Simulation summary

r²SCAN predicts that Sc5Nb [Cmmm] has a resistivity × MFP, worst axis of 26.4 ×10⁻¹⁶ Ω m² and a current spin polarization of -1 %.
r²SCAN gives AgGe2AsS6 [C2/c] a distance to the convex hull of 88 meV per atom, an atomization energy per atom of 3.35 eV/atom and a mass density of 3.86 g cm⁻³.
r²SCAN predicts that Hf3CoAl3Ge2 [P-62m] has a magnetization of 0.11 T and a Fermi-level spin polarization of -5 %.
r2SCAN+U+rVV10 gives Rb2CaMnBr6 [R-3] a Vzz(Br) of 14.3 ×10²¹ V/m², an EFG asymmetry parameter η at the Br site of 0.06, an abs(CQ) for Br of 107 MHz and a position of the highest-frequency peak in the bromine NQR spectrum of 53.3 MHz.
r²SCAN gives Au6Zn2In [C2/m] an abs(CQ) for In of 226 MHz and a position of the highest-frequency peak in the indium NQR spectrum of 37.4 MHz.
r²SCAN predicts that Tl2GaNp3O12 [C2/m] has a distance to the convex hull of 75 meV per atom, an atomization energy per atom of 5.41 eV/atom, a mass density of 7.41 g cm⁻³ and a formation energy with SOC of -2.431 eV/atom.
r²SCAN gives Sc7Mg2 [P-31m] an unscreened Drude plasma frequency ħω_p of 1.86 eV, a minimum unscreened plasma energy over polarizations of 1.57 eV, a first (lowest) plasmon energy of 12.41 eV, a LSPR quality factor −ε′/ε″ (λ = 633 nm) of 0.31, a solar absorptivity of the opaque material of 40 % and a daylight transmission at 10 nm thickness of 31 %.
r2SCAN+rVV10 predicts that Fr2KTaPo4 [I-42m] has a calculated direct band gap of 1.41 eV, a calculated electronic band gap Eg with SOC included of 0.97 eV and a calculated Eg^dir (with SOC) of 0.97 eV.
r²SCAN gives Y4ZrN5 [I4/m] a mean Bader charge on yttrium atoms of 1.91 e, a mean Bader charge on zirconium atoms of 2.19 e and a mean Bader charge on nitrogen atoms of -1.96 e.
r2SCAN+U gives CsNpVBr6 [P312] a mean Bader charge on cesium atoms of 0.89 e, a mean Bader charge on neptunium atoms of 2.00 e, a mean Bader charge on vanadium atoms of 1.37 e and a mean Bader charge on bromine atoms of -0.71 e.
r²SCAN gives Ti2Ni2Cu [P4/mbm] an interband part of Im ε(ω) at a photon energy of 3 eV of 18 and an interband part of Im ε(ω) at a photon energy of 5 eV of 8.5.
r2SCAN+rVV10 gives C4H10Al3FNO13P3 [P-1] a CBM effective mass of 0.78 m₀.
r²SCAN predicts that Ba3Ga2Sn4 [C2/m] (remark: metallic, and in good metals electrons carry most of the heat) has a K/μ of 1.42, a speed of sound (longitudinal) of 3.62 km s⁻¹, a vt of 2.18 km s⁻¹, an average sound speed v_avg of 2.41 km s⁻¹, a T_Debye of 223 K and a minimal lattice thermal conductivity (k_min) of 0.43 W/m·K.
HSE predicts that Li6FeBr8 [I4/mmm] has a calculated direct band gap of 3.88 eV.
r²SCAN gives Zr2Pt3Zn [P4mm] a wavelength of the reflectance dip of 700 nm and a R at the reflectance dip of 43 %.
r²SCAN gives Ru3Al2B2 [Cmmm] a G of 116 GPa, an elastic modulus of 302 GPa, a Poisson's ratio (μ) of 0.30, a mass density of 8.08 g cm⁻³, a bulk modulus B of 252 GPa and a universal anisotropic index of 0.29.